At the DFT-LDA level, stannite Cu2CdSiTe4 [I-42m] (-3% biaxial strain in the (100) plane) shows an average volume per atom of 26.4 Å³ per atom.